First-principles data

## TiPt6In (Fm-3m)
r2SCAN results
mass per unit volume: 17.66 g/cm³
E_compound − E_competing phases: 55 meV per atom
DOS at EF: 0.47 per eV per atom

## ZrV2O6 (Aea2)
r2SCAN+U results
E_f: -2.9 eV atom⁻¹

## Cr2GeO5 (Cmcm)
r2SCAN+U results
atomic volume: 11 A^3/atom

## Y2MoO7 (P21212)
r2SCAN+rVV10 results
maximum local magnetic moment: 0.58 μB
net magnetization: 0.00 T
min(E_non-FM) − EFM: -12 meV per magnetic atom

## V2MoSe6 (P63/mmc)
vdW-DF-cx results
mass per unit volume: 6.28 g/cm³
DOS at EF: 0.29 per eV per atom

## AgFeO(SeO3) (P-1)
r2SCAN+U+rVV10 results
maximum local magnetic moment: 3.99 μB
net magnetization: 0.00 T
min(E_non-FM) − EFM: -185 meV per magnetic atom

## Co2PdPtGe2 (P4mm)
r2SCAN results
E_f: -0.2 eV atom⁻¹

## Sc2Ge2Te5 (Pm)
r2SCAN+rVV10 results
theoretical band-gap energy: 0.5 eV

## Pd2Sn (Pnma), reaction: uptake_S
the RPA on a reaction (on r2SCAN's orbitals) results
energy released on reaction with solid S (RPA): 0.33 eV per S atom

## LiZr10CoPd10Pb10 (C222)
PBEsol results
modulus of elasticity in shear: 47 GPa
tensile modulus: 125 GPa

## CaBe2P2 (P-3m1), (01-11) slab
r2SCAN results
ionisation energy: 3.9 eV

## MnFe2B2 (Cmmm), (101) slab
r2SCAN results
workfunction: 4.7 eV

## LaPaB8 (P42/mnm)
r2SCAN results
modulus of elasticity in shear: 179 GPa
tensile modulus: 412 GPa

## InGa3Se6 (Cmc21)
r2SCAN+rVV10 results
E_f: -0.7 eV atom⁻¹

## La3Ru7 (P-6m2)
r2SCAN results
E_f: -0.1 eV atom⁻¹

## spinel nickel cobalt sulphide, double counting: fixed, bands: r2scan, kelvin: 600
r2SCAN+DMFT at 600 K with a fixed double counting, paramagnetic results
band gap of the paramagnetic state from DMFT: 0.0 eV
effective mass enhancement from dynamical mean-field theory: 1.30
largest long-lived local moment along one axis in paramagnetic DMFT: 0.10 μB
highest DMFT-calculated instantaneous local moment along the quantization axis: 1.28 μB
experiment: NiCo2S4 (spinel, Fd-3m): band gap = 0 eV (metallic, no gap)

## VBi3 (Pnma)
r2SCAN+rVV10 results
atomic volume: 29 A^3/atom

## K5TiVOF12 (Cm)
r2SCAN results
atomic volume: 17 A^3/atom

## Mg2VO3 (Cm)
r2SCAN+U results
maximum local magnetic moment: 2.21 μB
net magnetization: 0.00 T
min(E_non-FM) − EFM: -193 meV per magnetic atom

## Gd2RuO5 (P42/m)
r2SCAN results
remark: the magnetic order is undecided
maximum local magnetic moment: 6.83 μB
net magnetization: 0.00 T
min(E_non-FM) − EFM: -11 meV per magnetic atom

## SrHo2Te4 (P2/m)
r2SCAN+rVV10 results
E_f: -1.8 eV atom⁻¹

## SrGaO (P4/nmm)
r2SCAN results
E_f: -1.8 eV atom⁻¹

## Ba2NiAs2 (C2/m)
r2SCAN results
mass per unit volume: 5.90 g/cm³
E_compound − E_competing phases: 116 meV per atom
cohesive energy: 3.85 eV atom⁻¹
DOS at EF: 0.47 per eV per atom

## Fe9Ga7 (Cmmm)
r2SCAN results
spin-spiral stabilization energy relative to the most stable collinear configuration: 15.0 meV per magnetic atom

## Ta3C (P21/m)
r2SCAN results
E_f: -0.4 eV atom⁻¹

## SrScCoRuAg (I4/mmm)
r2SCAN results
mass per unit volume: 5.74 g/cm³
E_compound − E_competing phases: 304 meV per atom
cohesive energy: 3.98 eV atom⁻¹
DOS at EF: 0.75 per eV per atom

## CeICl (P63mc)
r2SCAN+U results
E_f: -2.0 eV atom⁻¹

## Hf2Mn4Ga3C3 (Cmcm), double counting: fixed, bands: r2scan, kelvin: 600
r2SCAN+DMFT at 600 K with a fixed double counting results
DMFT magnetic-ion character of the band-edge states (lesser of the two edge values, 0 if there is no gap or a broad band defines it): 0.00 %

## PtRh2Se5 (C2/c)
r2SCAN+rVV10 results
mass per unit volume: 8.68 g/cm³
E_compound − E_competing phases: 102 meV per atom
cohesive energy: 4.30 eV atom⁻¹
DOS at EF: 0.41 per eV per atom

## Hg2ZnS3 (P42/mmc)
r2SCAN+rVV10 results
mass per unit volume: 6.64 g/cm³
E_compound − E_competing phases: 153 meV per atom
cohesive energy: 2.40 eV atom⁻¹
DOS at EF: 0.01 per eV per atom

## LiLa2TaO6 (P21/c)
evGW0 results
theoretical band-gap energy: 7.0 eV

## bismuth nickel oxide (BiNiO3) (R3), start: r²SCAN
DFT (r2SCAN) results
Eg (r2SCAN starting point of G0W0): 0.82 eV